{"formula": "gaseous Co(dmae)2", "case": "dmae: 2-dimethylaminoethoxo", "xc": "ωB97M-V//PBE0-D3(BJ)", "energy of the quartet relative to the doublet [kJ/mol]": 21.4}
{"formula": "gaseous RhF5I", "xc": "r2SCAN-D4//ωB97X-D3(BJ)", "remark": "spin-contaminated; a ground state's spin is unsure", "energy of the quartet relative to the doublet [kJ/mol]": -15.2}
{"formula": "gaseous CoCp2", "xc": "r2SCAN-D4//ωB97X-D3(BJ)", "energy of the quartet relative to the doublet [kJ/mol]": 52.0}
{"formula": "gaseous Zr(OH)", "xc": "ωB97M-V//PBE0-D3(BJ)", "energy of the quartet relative to the doublet [kJ/mol]": 31.4}
{"formula": "gaseous TaMe2", "xc": "ωB97M-V//PBE0-D3(BJ)", "remark": "a ground state's spin is unsure", "energy of the quartet relative to the doublet [kJ/mol]": 18.4}